## the gas-phase reaction Mo(CO)5 + Si(OH)3(Si(OH)3) → Mo(Si(OH)3)2(CO)5, second reactant: a molecular model of an oxygen vacancy, which is an Si-Si bond; surface modeled: silica
ωB97X-D3(BJ) results
atomic charge of Mo in the first reactant from Hirshfeld population analysis: 0.27 e
r_Si–Si (reacting bond, reactant 2): 2.32 angstrom
bond order (Mayer) of the second reactant's Si-Si bond involved in the reaction: 0.88
q_Hirshfeld(Si) at the reaction site in reactant 2: 0.42 e